Simulation summary

Compound & Symmetry & Case & Method & Remark & ΔE$_{sub}$ [eV] \\
\hline
K1 La1 Na1 Nb1 O5 & P4/nmm, no. 129 & substitutional Ge on the Nb site (Ge$_{Nb}$), 1 of 4 replaced & MS1 & doubtful: it includes the strain energy of another functional's geometry & 5.96 \\
As3 Ga8 P2 Sb3 & Pm, no. 6 & substitutional Sn on the Ga site (Sn$_{Ga}$) (site 1 of 8), 1 of 16 replaced & optB88-vdW & doubtful: it includes the strain energy of another functional's geometry & 0.90 \\
YbNi2B2C & I4/mmm & Ge substituting for C, 1 in 5 & DFT (PBEsol) & - & 2.22 \\
SrCoGa5 & P4/mmm & La substituting for Sr, 1 in 4 & HSE06 hybrid DFT & - & -1.54 \\
Ca2 In3 Rh1 & R-3m, no. 166 & substitutional Zr on the Ca site (Zr$_{Ca}$), 1 of 8 replaced & HSE06 hybrid DFT & doubtful: it includes the strain energy of another functional's geometry & 0.77 \\
C2 Ge1 Si4 & Cm, no. 8 & substitutional Al on the Si site (Al$_{Si}$) (site 5 of 8), 1 of 24 replaced & r2SCAN meta-GGA & - & 0.78 \\
In4Al2P3As3 & P3m1 & Pb substituting for Al (site 1 of 2), 1 in 8 & r2SCAN meta-GGA & - & 1.88 \\
TaPt2 & I4/mmm & Al substituting for Pt, 1 in 18 & DFT (PBEsol) & - & 0.07 \\
Ag4 Al1 Mg3 & R-3m, no. 166 & substitutional Zn on the Al site (Zn$_{Al}$), 1 of 4 replaced & r2SCAN meta-GGA & - & 0.17 \\
cubic SrTiO3 & Pm-3m & C substituting for O, 1 in 24 & r²SCAN+rVV10 & - & 8.86 \\
S8 Sn2 Ti1 Zr1 & P2/m, no. 10 & substitutional As on the S site (As$_{S}$) (next to 2 Sn and 1 Zr), 1 of 16 replaced & DFT-LDA & doubtful: it relaxed to a cell whose proportions differ from the given one's by over 8% & 1.87 \\
Al3 Ga2 N3 P2 & R3m, no. 160 & substitutional Ge on the P site (Ge$_{P}$) (next to 1 Al and 3 Ga), 1 of 8 replaced & HSE06 hybrid DFT & doubtful: it includes the strain energy of another functional's geometry & 1.86 \\
cotunnite HfO$_{2}$ & - & substitutional Cd on the Hf site (Cd$_{Hf}$), 1 of 8 replaced & r2SCAN meta-GGA & - & 10.90 \\
In1 O1 Y3 & P6$_{3}$/mmc, no. 194 & substitutional S on the O site (S$_{O}$), 1 of 6 replaced & HSE06 hybrid DFT & - & 2.70 \\
Ba2Zn4InGe3 & P-4m2 & Si substituting for In, 1 in 4 & HSE06 hybrid DFT & - & 0.39 \\
ordered Sc$_{0.75}$In$_{0.25}$N & Pmmn, no. 59 & substitutional Mn on the Sc site (Mn$_{Sc}$) (site 2 of 3), 1 of 12 replaced & r²SCAN+rVV10 & - & 3.84 \\